Calculated properties

We ran PBEsol on IrCo<sub>2</sub> (I4/mmm) and found that its density of states within about 0.4 eV of the Fermi level is 1.344 states/eV per atom and its largest spin moment on one atom is 1.479 μB.

When cubic cesium hexabromostannate(IV) (lattice fixed to that of Cs<sub>2</sub>SnCl<sub>6</sub>) is calculated with PET-MAD-S 1.6 (machine-learned potential) (remark: without LO-TO splitting), the top optical phonon is 218 cm⁻¹. In experiments on unstrained Cs2SnBr6 (Fm-3m), the highest zone-centre phonon is 222 cm⁻¹ (298 K, nu3 (t1u) mode).

When CuNi3 (Pm-3m) (at 6 GPa) is calculated with MACE-MPA-0 (machine-learned potential) (remark: without LO-TO splitting), the top optical phonon is 282 cm⁻¹.

We ran PBE on Ga<sub>4</sub>InP<sub>3</sub>As<sub>2</sub> (R3m) (+1% axial strain in the [0001] direction) and found that its computed band gap is 0.0 eV.